Simulation summary

* N on O's site near the interface of amorphous HfO2 on amorphous In2O3, 0.6 Å into the amorphous In2O3 from interface 1: r2SCAN (remark: one site in one model; one charge is only metastable; the glass itself may hold the carrier; includes a wider rearrangement of the stack; the same calculation in HSE06 missed its lab check) transition level above valence band of amorphous In2O3 (+4/+3) 1.42 eV, transition level above valence band of amorphous In2O3 (+3/+2) 1.15 eV, transition level above valence band of amorphous In2O3 (+2/+1) 1.65 eV, transition level above valence band of amorphous In2O3 (+2/-1) 1.42 eV